According to RPBE, the (001) surface of rock-salt ScSb in Fm-3m (14.7 Å film) (remark: doubtful: it includes the strain energy of another functional's geometry) has a surface energy per unit area of 0.41 J/m2. At the SevenNet-0 (machine-learned potential) level, the (001) facet of Ta$_{2}$WSi$_{6}$ (tantalum tungsten silicide) in C222, #21 (19.6 Å thick) shows a surface energy per unit area of 1.57 J/m2. At the r2SCAN level, the (11-20) facet of SrCd$_{2}$Sb$_{2}$ (strontium cadmium antimonide) in P-3m1, #164 (9.4 Å thick) (remark: doubtful: it includes the strain energy of another functional's geometry) shows a surface energy per unit area of 0.52 J/m2. At the SevenNet-0+D3(BJ) (machine-learned potential) level, the (010) surface of GaAl2Sb3 in Imm2 (6.5 Å film) shows a surface energy per unit area of 0.66 J/m2. At the SevenNet-l3i5 (machine-learned potential) level, the (110) facet of TaMnIrAl intermetallic in F-43m, #216 (6.4 Å thick) shows a surface energy per unit area of 1.71 J/m2. According to PET-OMAD-S (machine-learned potential), the (11-20) facet of CaSrF$_{4}$ (calcium strontium fluoride) in R-3m, #166 (7.9 Å thick) has a surface energy per unit area of 0.57 J/m2. At the PET-OMat-S (machine-learned potential) level, the (010) facet of NbWMo$_{2}$ intermetallic in Cmmm, #65 (4.5 Å thick) shows a surface energy per unit area of 2.65 J/m2. According to PBEsol, the (110) facet of MgLiSn intermetallic in F-43m, #216 (11.2 Å thick) has a surface energy per unit area of 0.36 J/m2. According to PBE, the (001) facet of cubic NiAs$_{2}$ (11.6 Å thick) has a surface energy per unit area of 0.69 J/m2. According to SevenNet-0 (machine-learned potential), the (101) surface of LaMn2Si2 in I4/mmm (11.3 Å film) has a surface energy per unit area of 1.35 J/m2. According to r2SCAN, the (100) surface of PtCuAl4 in I422 (12.3 Å film) (remark: doubtful: it includes the strain energy of another functional's geometry) has a surface energy per unit area of 1.42 J/m2. At the WC level, the (100) facet of CrTaO$_{4}$ (chromium tantalum oxide) in Pmn2$_{1}$, #31 (4.5 Å thick) (remark: doubtful: it includes the strain energy of another functional's geometry) shows a surface energy per unit area of 1.65 J/m2. According to PBEsol, the (100) facet of WMoSi$_{4}$ (tungsten molybdenum silicide) in C2/m, #12 (3.9 Å thick) (remark: doubtful: it includes the strain energy of another functional's geometry) has a surface energy per unit area of 2.63 J/m2. According to PET-OMAD-S+D3(BJ) (machine-learned potential), the (010) facet of CdHgZnS$_{3}$ (cadmium mercury zinc sulfide) in Imm2, #44 (5.9 Å thick) has a surface energy per unit area of 0.65 J/m2. According to PBE, the (0001) facet of ilmenite ZnSnO$_{3}$ (19.1 Å thick) has a surface energy per unit area of 0.34 J/m2. According to SevenNet-0+D3(BJ) (machine-learned potential), the (0001) facet of corundum-type In$_{2}$O$_{3}$ (14.5 Å thick) has a surface energy per unit area of 1.28 J/m2. At the r2SCAN level, the (101) facet of ThCr2Si2-type BaRh$_{2}$As$_{2}$ in I4/mmm, #139 (7.7 Å thick) (remark: doubtful: it includes the strain energy of another functional's geometry) shows a surface energy per unit area of 0.77 J/m2. At the PBEsol level, the (111) facet of antifluorite K$_{2}$Te (19.0 Å thick) (remark: doubtful: it includes the strain energy of another functional's geometry) shows a surface energy per unit area of 0.16 J/m2. According to r2SCAN, the (100) facet of Bi1 Cu1 O1 Te1 in P4/nmm, #129 (4.0 Å thick) has a surface energy per unit area of 0.32 J/m2. According to MACE-MPA-0 (machine-learned potential), the (100) facet of B1 Ca1 Ge1 P1 in P4/nmm, #129 (8.0 Å thick) has a surface energy per unit area of 0.58 J/m2. According to CHGNet 0.3.0 (machine-learned potential), the (10-10) facet of Cd6 S3 Se2 Te1 in P31m, #157 (13.0 Å thick) has a surface energy per unit area of 0.15 J/m2. At the PW91 level, the (110) facet of Ge1 Ni1 Pt1 Si1 in Pmc2$_{1}$, #26 (9.1 Å thick) (remark: doubtful: it includes the strain energy of another functional's geometry) shows a surface energy per unit area of 1.05 J/m2. At the r2SCAN level, the (110) facet of Hf$_{2}$VRh intermetallic in P4/mmm, #123 (4.5 Å thick) (remark: doubtful: it includes the strain energy of another functional's geometry) shows a surface energy per unit area of 1.92 J/m2. At the revTPSS level, the (11-20) facet of As4 Ga5 P1 in R3m, #160 (7.9 Å thick) (remark: doubtful: it includes the strain energy of another functional's geometry) shows a surface energy per unit area of 0.60 J/m2. At the AM05 level, the (101) facet of Nb$_{4}$CoSi (niobium cobalt silicide) in P4/mcc, #124 (7.7 Å thick) (remark: doubtful: it includes the strain energy of another functional's geometry) shows a surface energy per unit area of 2.82 J/m2. At the RPBE level, the (110) facet of zinc-blende CdSe (12.9 Å thick) (remark: doubtful: it includes the strain energy of another functional's geometry) shows a surface energy per unit area of 0.19 J/m2. At the LDA level, the (001) facet of Ge1 Si1 Ti1 in C2/c, #15 (6.5 Å thick) shows a surface energy per unit area of 2.07 J/m2. According to rSCAN, the (100) facet of monoclinic GaAlO$_{3}$ (11.7 Å thick) (remark: doubtful: it includes the strain energy of another functional's geometry) has a surface energy per unit area of 0.83 J/m2. According to PBE, the (110) surface of TiMoSi4 in F222 (6.1 Å film) (remark: doubtful: it includes the strain energy of another functional's geometry) has a surface energy per unit area of 2.32 J/m2. At the PET-OMAD-S (machine-learned potential) level, the (11-20) facet of C3 N1 Ti4 in R-3m, #166 (7.6 Å thick) shows a surface energy per unit area of 3.72 J/m2. As measured, In (I4/mmm) has a mean surface energy of 0.63 J/m² (generally measured just below melting point). At the LDA (VWN) level, the (110) facet of In in Im-3m, #229 (10.7 Å thick) (remark: doubtful: it includes the strain energy of another functional's geometry) shows a surface energy per unit area of 0.46 J/m2. In the lab, MgO (Fm-3m) shows a mean surface energy of 1 J/m² (298 K, in vacuum). At the rigid-ion Morse (force field) level, the (10-10) facet of B4 MgO (11.5 Å thick) shows a surface energy per unit area of 1.22 J/m2.